- bare (110) face of tungsten, reaction pyrrole → NC4H4* + H* (by N-H scission), 1.13 nm² cell: optB88-vdW//r2SCAN+rVV10 (remark: not checked against measurements) E(adsorbed products) − E(separated reactants) -2.33 eV
- gas-phase reaction Ru(C2H5)Cp(CO)2 + B(OH)(OSiH3)2 → Ru(OB(OSiH3)2)Cp(CO)2 + C2H6, second reactant: a molecular model of boron's hydroxyl; surface modeled: silica: ωB97X-D3(BJ) Δ_rS(298 K, 1 bar) -36.5 J/(mol K), reaction zero-point energy change ΔE_ZPE -3.4 kJ mol⁻¹
- 3R-Ta2CS2 (space group R-3m), r2SCAN structure: DFT-HSE06 (remark: without dispersion, so weakly bound layers or chains may lie too far apart) G/A (ballistic) across (0001) 0.0811 ×10¹⁵ S/m², G/A (ballistic) across (10-10) 0.479 ×10¹⁵ S/m², G/A (ballistic) across (11-20) 0.483 ×10¹⁵ S/m², G/A (ballistic) across (10-11) 0.478 ×10¹⁵ S/m²
- bare (111) face of copper, reaction HfCp(NMe2)3 → C11H22HfN3* + H* (by C-H scission; HfCp(NMe2)3 = (cyclopentadienyl)tris(dimethylamido)hafnium) at a full inhibitor layer of 1,2,4-triazole (bound by triazole → C2H2N3* + ½ H2; 5.4 per nm²), 1.48 nm² cell, gas at 10 Pa: transition-state theory on optB88-vdW//r2SCAN+rVV10 (remark: not checked against measurements; an unconfirmed saddle; assumes that the H is carried off; the inhibitors move aside, over an unknown barrier; with estimated vibrations) log10 of the net rate per site in s⁻¹ at 150 °C, for this reaction in the absence of competing ones -3.6, log10 of the net rate per site in s⁻¹ at 250 °C, for this reaction in the absence of competing ones -0.6, log10 of the net rate per site in s⁻¹ at 350 °C, for this reaction in the absence of competing ones -0.6